Calculated properties

compound	case	method	remark	result
the gas-phase dissociative ionization e⁻ + HfCl2(OMe)2 → HfCl2(OMe) + OCH3⁺ (rearranged) + 2 e⁻	-	B2GP-PLYP-D3(BJ)//ωB97X-D3(BJ)	not checked against measurements	thermochemical threshold at 0 K 12.52 eV
In-Ga-Zn oxide (amorphous, 2:1:1 metal atomic ratio)	O atom (neighbours Ga at 1.92 Å (which has 4 O), Zn at 2.00 Å (4 O), In at 2.14 Å (4 O), Zn at 2.24 Å (5 O); 2.98 Å from the defect) at an O vacancy (charge +1; the missing O was bonded to 3 In and 1 Zn; nearest metals In at 1.9 Å, Zn at 2.2 Å, In at 2.3 Å, In at 2.4 Å and Ga at 3.3 Å)	HSE06 on r²SCAN geometries	not checked against measurements; a learned potential made the glass; this form is never the stable one in HSE06	Fermi contact coupling A_iso of ¹⁷O -48.1 MHz; smallest-magnitude principal value of the ¹⁷O hyperfine tensor -33.3 MHz; principal ¹⁷O hyperfine coupling constant of intermediate magnitude -33.5 MHz; ¹⁷O hyperfine coupling Azz (largest-magnitude principal value) -77.4 MHz
Si₃N₄/GaN structure with polar interfaces	Ga atom (bonded to 3 N at 1.90 to 1.93 Å; 1.9 Å from the defect's centre; 0.8 Å into the GaN from the interface at the Ga face (0001) of GaN) at an N vacancy (charge +1; 1.4 Å into the GaN from the interface at the Ga face (0001) of GaN) in a stack	HSE06	one small model of the interface	ground-state IAO charge of Ga 0.66 e
surface Si vacancy on Si-terminated Ta₂Si(211) (CuAl₂ structure)	surface atoms repositioned to the most stable arrangement identified in the cell of the ideal termination	RPBE	not checked against measurements; this form of the face wouldn't be stable in equilibrium	effective formation energy with chemical potentials set by the stoichiometric bulk crystal at 300 °C 0.34 eV